Computed values

Task: estimate the PBEsol+DMFT result for Mg₂RhSi(101̄0) [#194] (slab thickness = 3.6 Å).
Answer: largest lasting magnetic moment of any d shell in the paramagnetic regime 0.010 Bohr magnetons, max. instantaneous d moment 0.989 Bohr magnetons and mass enhancement m*/m 1.017

Task: estimate the SOGGA result for Ca₃RhCu(001) [#59] (slab thickness = 12.9 Å).
Answer: computed energy gap 0.00 eV

Q: What does HSE06 give for Sc₃Rh₂In₃(101̄0) [#189] (slab thickness = 19.2 Å)?
A: The computed energy gap is 0.00 eV.

Task: estimate the r2SCAN result for the Sb_Hg defect in Cu₂HgSiSe₂Te₂ [#42] (substituted fraction x = 1/4).
Answer: computed highest occupied to lowest unoccupied eigenvalue gap 0.000 eV

Task: estimate the r2SCAN+D3(BJ) result for the (001) surface of Sr4CaO5 [I4/m] (5.1 Å film).
Answer: surface energy σ 0.75 J m-2

Task: estimate the HSE06 result for Mg₂HgZnTe₄(112̄0) [#156] (slab thickness = 6.7 Å).
Answer: electron affinity χ 3.34 eV

Q: What does HSE06 give for the V_O⁰ defect in SrRhCoO₆ [#149] (periodic cell with 27 atoms)?
A: The density of electronic states g(E) within roughly 0.4 eV on either side of the Fermi level is 0.013 states/eV per atom, the total spin magnetic moment of the cell is 6 Bohr magnetons and the largest local magnetic moment (spin contribution) is 1.028 Bohr magnetons.

Task: estimate the HISS result for the (001) surface of TiMoSi [Pnma] (16.1 Å film).
Answer: density of electronic states g(E) within roughly 0.2 eV on either side of the Fermi level 0.438 states/eV per atom

Task: estimate the r2SCAN result for PdGeBi(100) [#12] (slab thickness = 8.8 Å).
Answer: E_vac − EF 4.32 eV

Q: What does HSE06 give for the (11-20) surface of CdAlSbSe [R3m] (10.8 Å film)?
A: The computed smallest valence-to-conduction band gap at the same k-point is 1.882 eV.

Q: What does MACE-MPA-0 (machine-learned potential) give for CaCu₂GaGe [#44]?
A: The lowest Γ-point phonon frequency excluding acoustic modes (imaginary reported as negative) is 73.82 cm-1.

Q: What does PBEsol give for W₅Cr [#12]?
A: The formation enthalpy is 0.05 eV/atom.

Q: What does r2SCAN+rVV10 give for HCoOCl(112̄0) [#186] (slab thickness = 8.2 Å)?
A: The net spin moment is 0.75 μB/atom.

Q: What does PET-OMat-S (machine-learned potential) give for Mo substituting for Ta in TaVN [P3m1] (1 in 9)?
A: The energy of substitution is 0.76 eV.

Q: What does PBEsol give for Ta₂WMo₃N₄ [#99]?
A: The lowest Γ-point phonon frequency excluding acoustic modes (imaginary reported as negative) is 85.64 cm-1.

Task: estimate the HSE06 result for Zr₃TaSi₂(110) [#42] (slab thickness = 9.0 Å) (remark: doubtful: it includes the strain energy of another functional's geometry).
Answer: surface energy σ 2.42 J m-2